Calculated properties

r²SCAN run on F6 K1 Li1 Ti1 (Pnma) finished: bulk modulus = 39 GPa